amorphous Ga-Zn oxide (Ga:Zn = 2:1), Ga atom (bonded to 4 O; 3.75 Å from the defect) at an O vacancy with one H 2.2 Å away (charge -1; as H on metal; the missing O was bonded to 2 Ga and 1 Zn; the metals nearest to the vacant site are Ga at 1.2 Å, Zn at 1.9 Å, Ga at 2.4 Å, Ga at 2.7 Å and Zn at 3.1 Å)
functional: HSE06 on r²SCAN geometries
remark: such values missed their lab check; a learned potential made the glass; metals trap two of the electrons
quadrupole coupling C_Q of ⁷¹Ga: 10.9 MHz